Simulation summary

Ba3Sc2ZrS5O4 (space group P1); HSE06 (remark: doubtful: the cell and its end members may not have kept one structure); mixing energy relative to Ba<sub>3</sub>Sc<sub>2</sub>ZrO<sub>9</sub> and Ba<sub>3</sub>Sc<sub>2</sub>ZrS<sub>9</sub> in the P-3m1 structure: -193.0 meV/atom
Ba<sub>3</sub>Sc<sub>2</sub>ZrSO<sub>8</sub> (space group C2/m, No. 12); r2SCAN (remark: doubtful: the cell and its end members may not have kept one structure); mixing energy relative to Ba<sub>3</sub>Sc<sub>2</sub>ZrO<sub>9</sub> and Ba<sub>3</sub>Sc<sub>2</sub>ZrS<sub>9</sub> in the P-3m1 structure: 15.51 meV/atom